formula & space group & method & reflectivity for light of wavelength 450 nm [%] & reflectivity for light of wavelength 550 nm [%] & reflectivity for light of wavelength 633 nm [%] & reflectivity for light of wavelength 650 nm [%] \\
\hline
Mg$_{3}$CuO$_{4}$ & Pm$\bar{3}$m, No. 221 & r2SCAN meta-GGA & 1 & 10 & 51 & 56 \\
Al$_{5}$W$_{2}$ & P4/mbm, No. 127 & r2SCAN meta-GGA & 46 & 52 & 56 & 56 \\
Cu$_{2}$La$_{2}$Si$_{3}$ & Cmcm, No. 63 & r2SCAN meta-GGA & 50 & 52 & 52 & 52 \\
Au$_{2}$Ag$_{9}$Sb & P4/mmm, No. 123 & r2SCAN meta-GGA & 59 & 66 & 82 & 84 \\
Al5MnY & P4/mmm & r2SCAN meta-GGA & 56 & 54 & 57 & 58 \\
RuPtCuSi & F-43m & r2SCAN meta-GGA & 52 & 45 & 51 & 51 \\
PdTi$_{3}$O & Pm$\bar{3}$m, No. 221 & r2SCAN meta-GGA & 40 & 59 & 53 & 54 \\
AuNiGe$_{2}$ & P$\bar{3}$m1, No. 164 & r2SCAN meta-GGA & 51 & 62 & 64 & 65 \\
Zn$_{5}$Cu$_{4}$Ni & P4/mmm, No. 123 & r2SCAN meta-GGA & 39 & 74 & 84 & 85 \\
SrIrPtAl2 & P4/nmm & r2SCAN meta-GGA & 58 & 61 & 62 & 62 \\
Ga$_{6}$CuNi & Cmmm, No. 65 & r2SCAN meta-GGA & 71 & 70 & 67 & 66 \\
SrSb3 & C2/m & r2SCAN+rVV10 & 52 & 50 & 48 & 47 \\
Cu$_{2}$BaAs$_{4}$ & Fddd, No. 70 & r2SCAN meta-GGA & 40 & 42 & 43 & 43 \\
AlNi$_{3}$Ca$_{2}$As$_{4}$ & P$\bar{4}$m2, No. 115 & r2SCAN meta-GGA & 42 & 38 & 36 & 37 \\
TaHf$_{4}$Sc$_{3}$N$_{8}$ & R$\bar{3}$m, No. 166 & r2SCAN meta-GGA & 50 & 86 & 91 & 91 \\
PbPd$_{6}$Th & P4/mmm, No. 123 & r2SCAN meta-GGA & 52 & 56 & 53 & 53 \\